Crystal  Space group  System  Theory  Remark  Result  lab value
rhombohedral B₂MnO₆V  R-3, No. 148  -  HSE03  -  maximum site-projected spin moment 4.043 μB  -
Au  Fm-3m  (110) surface, 13.3 Å film  PBE+D3(BJ)  doubtful: it includes the strain energy of another functional's geometry  surface energy per unit area 1.56 J/m²  Au (Fm-3m): mean surface energy = 1.4 J/m² (solid-vapor)
Sr2RuNbO6  I4/m  neutral Sr vacancy, 30-atom cell, from the pure elements  MS2  doubtful: it includes the strain energy of another functional's geometry  E_form 5.12 eV  -
rock-salt TiC  Fm-3m  Hf substituting for Ti, 1 in 16  AM05  doubtful: it includes the strain energy of another functional's geometry  substitution energy E_sub 0.28 eV  -
trigonal S₂Se₄Sn₃  P-3m1, No. 164  substitutional iodine on the selenium site (I_Se) (site 1 of 2), substitution level 1/16  r²SCAN+D3(BJ)  -  theoretical E_LUMO − E_HOMO 0.000 eV  -
orthorhombic CaGaSi₃  Fmm2, No. 42  -  PBE  -  D_calc 3.332 g/cm3; average nearest-neighbor distance 2.638 Å; lattice parameter a 6.215 Å; lattice constant b 6.834 Å; length of lattice vector c 9.107 Å; average distance from Ga to its 5 nearest neighbors 2.552 Å  -
orthorhombic CeO₆Th₂  Immm, No. 71  neutral vacancy on the thorium sublattice (V_Th), 36-atom supercell, elemental reference states  r2SCAN  doubtful: it includes the strain energy of another functional's geometry  E_form 19.76 eV  -
tetragonal NbW₄  I4/mmm, No. 139  neutral tungsten antisite on the niobium site (W_Nb), Nb-rich case, periodic cell with 25 atoms  r2SCAN  -  E_form 0.24 eV  -